First-principles data

Formula & Case & Method & Remark & Result \\
\hline
Mo in place of Sc at the Σ11 (113)[1-10] symmetric tilt boundary of an L1_2 Al$_3$Sc bicrystal & one solute atom per 1.11 nm² & r²SCAN & not checked against measurements & segregation energy at the most stable site, relative to a substitutional site in bulk Al$_3$Sc (negative = favorable segregation) -0.83 eV \\
Si substituting for Sc at the coincidence interface of Al3Sc(111) with Si-terminated 3C-SiC(111) & one solute atom per 1.16 nm², matched at 4:13 surface cells, rotated by 13.9°, SiC strained by 4.1% and 4.1% & RPBE & not checked against measurements; an idealized interface, with no sites tried inside the SiC & segregation energy at the most stable site, relative to a substitutional site in bulk Al$_3$Sc (negative = favorable segregation) -1.51 eV \\
substitutional Ti on the Sc site at the Al$_3$Sc(111)/Ru(0001) coincidence interface & one solute atom per 0.87 nm², matched at 3:13 surface cells, rotated by 16.1°, Ru strained by 2.7% and 2.7% & GGA-PBEsol & not checked against measurements; an idealized interface, with no sites tried inside the Ru & segregation energy at the most stable site, relative to a substitutional site in bulk Al$_3$Sc (negative = favorable segregation) -0.32 eV \\
substitutional W on the Al site at the Al$_3$Sc(111)/Ti(0001) coincidence interface & substituting for Al 1.2 Å from the interface plane, one solute atom per 0.87 nm², matched at 1:4 surface cells, rotated by 0°, Ti strained by -1.6% and -1.6% & r²SCAN & not checked against measurements; an idealized interface, with no sites tried inside the Ti & ΔE$_{seg}$ from a substitutional site in bulk Al$_3$Sc (negative = attractive) -0.09 eV \\
P substituting for Sc at the coincidence interface of Al3Sc(111) with Ta-terminated WC-type TaN(0001) & one solute atom per 0.87 nm², matched at 1:4 surface cells, rotated by 0°, TaN strained by -1.6% and -1.6% & GGA-PBEsol & not checked against measurements; an idealized interface, with no sites tried inside the TaN & segregation energy at the most stable site, relative to a substitutional site in bulk Al$_3$Sc (negative = favorable segregation) -1.34 eV \\